According to GGA-PBEsol, a neutral missing titanium atom in chromium titanium zirconium nitride (CrTi2ZrN4) [No. 139] (pure-element reservoirs, 32-atom supercell) has a defect formation enthalpy ΔHf of 3.48 eV.
At the optB88-vdW level, a neutral missing rhodium atom in C15 CaRh2 (24-atom cell, Ca-rich growth conditions) (remark: doubtful: it includes the strain energy of another functional's geometry) shows a defect formation enthalpy ΔHf of 0.70 eV.
At the r²SCAN level, a neutral missing nitrogen atom (next to 3 Hf and 3 Zr) in hafnium zirconium nitride (Hf2Zr2N3) [No. 160] (pure-element reservoirs, 28-atom supercell) shows a defect formation enthalpy ΔHf of 3.66 eV.
At the r²SCAN level, neutral aluminum on the gallium site (site 4 of 5) in Ga5AlP2As4 [No. 25] (pure-element reservoirs, 24-atom supercell) shows a defect formation enthalpy ΔHf of -0.39 eV.